First-principles data

With r²SCAN, we obtain for Am3SbO7 in P-1 an energy above hull of 8 meV/atom, a cohesive energy of 5.46 eV/atom, a density of 10.17 g/cm³ and a formation energy with spin-orbit coupling of -2.832 eV/atom.

With r2SCAN shifted to the HSE06 gap, we obtain for monoclinic Li$_2$Pb$_3$PaS$_6$ in No. 12 a refractive index at 589 nm (along a) of 2.66, a refractive index at 589 nm (along b) of 2.67 and a refractive index at 589 nm (perpendicular to the ab plane) of 2.83.

Calculations on tetragonal AgInSiSe$_4$ in No. 82 with r2SCAN+rVV10 shifted to the HSE06 gap yield a refractive index at long wavelengths of 2.65, an electronic permittivity of 7.00, a refractive index at 589 nm of 2.90, a birefringence at long wavelengths of 0.055, a birefringence at 589 nm of 0.038 and an onset of direct absorption at 1 per μm of 2.42 eV.

With r²SCAN, we obtain for orthorhombic Ba$_2$Sr$_6$Mg in No. 71 a calculated band gap of 0.0 eV.

With r²SCAN, we obtain for tetragonal Ba$_5$Ge$_2$Sb in No. 140 an elastic constant (C11) of 55.9 GPa, an elastic constant (C12) of 16.3 GPa, an elastic constant (C13) of 17.8 GPa, an elastic constant (C33) of 37.3 GPa, an elastic constant (C44) of 18.4 GPa and an elastic constant (C66) of 19.7 GPa.

Calculations on orthorhombic Rb$_2$K$_2$F$_5$ in No. 64 with r²SCAN yield a net moment of 0.1 μB/atom.

With r2SCAN+rVV10, we obtain for C2H9N4O5P in P-1 a gap slope with pressure of -93.6 meV/GPa, a calculated gap slope with log volume of 1.57 eV, a calculated least direct gap slope with log volume of 1.55 eV and a hydrostatic bulk modulus of 16.8 GPa.

With r²SCAN, we obtain for monoclinic Cs$_2$NpO$_2$F$_4$ in No. 12 a mean electron mass of 46.00 m_e.

With r²SCAN, we obtain for hexagonal NbWRh$_6$ in No. 187 a plasma frequency of 4.85 eV, a rms Fermi velocity of 4.49 ×10⁵ m/s, a resistivity times mean free path of 10.3 ×10⁻¹⁶ Ω m², a lowest plasma frequency of 4.73 eV, a highest plasma frequency of 5.08 eV and a resistivity times mean free path along best axis of 8.69 ×10⁻¹⁶ Ω m².

With r²SCAN, we obtain for La2Rh3Al9 in Cmcm a resistivity times mean free path along worst axis of 40.9 ×10⁻¹⁶ Ω m².

Calculations on tetragonal YSc$_2$Ga$_9$ in No. 123 with r²SCAN yield a permittivity at 633 nm (ε1) of -10 and a permittivity at 633 nm (ε2) of 37.

With r2SCAN+rVV10 shifted to the HSE06 gap, we obtain for orthorhombic K$_2$NaInAs$_2$ in No. 72 a refractive index at 589 nm (along a) of 3.11, a refractive index at 589 nm (along b) of 3.16 and a refractive index at 589 nm (along c) of 3.33.

Calculations on orthorhombic Ru$_2$Rh$_3$Pt$_3$ in No. 71 with r²SCAN yield a colour CIELAB (L*) of 91, a colour CIELAB (a*) of 0.00, a colour CIELAB (b*) of 2 and a colour CIELAB (C*) of 2.

With r²SCAN, we obtain for monoclinic Y$_3$Zn$_4$Al$_7$ in No. 12 an interband ε2 (3 eV) of 21 and an interband ε2 (5 eV) of 6.9.

With r²SCAN, we obtain for trigonal LaAuZnP$_2$ in No. 156 a nearest neighbours (Au–P) of 2.48 Å, a nearest neighbours (Zn–P) of 2.49 Å and a nearest neighbours (La–P) of 2.98 Å.

With r²SCAN, we obtain for Ho2O2Se in P-3m1 an energy of formation of -3.5 eV/atom.

Calculations on monoclinic Sr$_2$EuMoO$_6$ in No. 12 with r²SCAN yield a nearest neighbours (Mo–O) of 1.95 Å, a nearest neighbours (Eu–O) of 2.32 Å and a nearest neighbours (Sr–O) of 2.51 Å.

With r²SCAN, we obtain for tetragonal ScNiRhSi$_3$ in No. 139 a field gradient Vzz (Sc) of -0.40 ×10²¹ V/m², a field gradient's asymmetry (Sc) of 0.00, a quadrupole coupling size (Sc) of 2.11 MHz, a highest NQR line (Sc) of 0.453 MHz, a field gradient Vzz (Ni) of -2.95 ×10²¹ V/m² and a field gradient's asymmetry (Ni) of 0.00.

With r2SCAN+rVV10, we obtain for trigonal CaPbMgCl$_6$ in No. 163 an electron mass (in the ab plane) of 1.2 m_e and an electron mass (along c) of 1.3 m_e.

With r²SCAN, we obtain for rhombohedral PbTi$_4$S$_8$ in No. 166 a field gradient Vzz (Pb) of -14.3 ×10²¹ V/m² and a field gradient's asymmetry (Pb) of 0.00.

Calculations on monoclinic Sr$_3$Au$_2$Ge$_4$ in No. 12 with r²SCAN yield an electrons per atom (filled shells, Au 5d) of 9.7, a band centre from the Fermi level (filled shells, Au 5d) of -5.05 eV, an electrons per atom (filled shells, Ge 4s) of 1.6, a band centre from the Fermi level (filled shells, Ge 4s) of -8.58 eV, an electrons per atom (filled shells, Ge 4p) of 3.4 and a band centre from the Fermi level (filled shells, Ge 4p) of -2.64 eV.

Calculations on triclinic K$_4$MnRu$_4$(CO$_3$)$_8$·8H$_2$O in No. 2 with r2SCAN+U+rVV10 yield an energy above hull of 3 meV/atom and a density of 2.93 g/cm³.

Calculations on cubic Y$_4$SnBi$_3$ in No. 221 with r2SCAN+rVV10 yield a states at Fermi level with spin-orbit coupling of 0.30 per eV per atom.

Calculations on orthorhombic CaSb$_3$F$_{15}$ in No. 19 with r²SCAN yield an electron density of states mass of 4.5 m_e, an effective density of conduction states at 300 K of 2.4e+20 per cm³, a distance to the next conduction band of 0.00 eV, a hole mass of 10 m_e, a hole density of states mass of 8.4 m_e and an effective density of valence states at 300 K of 6.1e+20 per cm³.